Calculated properties

We ran DFT-r2SCAN on Sc2IrNiPt2 [C2/m, #12] (remark: doubtful: the cell and its end members may not have kept one structure) and found that its excess enthalpy over a mechanical mixture of R-3m Sc2IrNi3 and R-3m Sc2IrPt3 is -70.04 meV per atom.